Simulation summary

CsICl2 in R-3m, No. 166 by r2SCAN meta-GGA → lowest q = 0 optical phonon frequency ν_opt (minus sign if imaginary) 46.66 cm^-1
RhPt in R-3m, No. 166, (0001) plane strained biaxially by +1.6%, remaining dimensions unchanged by PET-MAD-S 1.6 (machine-learned potential) → lowest q = 0 optical phonon frequency ν_opt (minus sign if imaginary) 126.1 cm^-1
Hf3Si3N8 in R-3m by PET-MAD-S 1.6 (machine-learned potential) → lowest q = 0 optical phonon frequency ν_opt (minus sign if imaginary) -80.21 cm^-1
VWO5 in I4mm, No. 107 by MACE-MPA-0 (machine-learned potential) → lowest q = 0 optical phonon frequency ν_opt (minus sign if imaginary) -276.6 cm^-1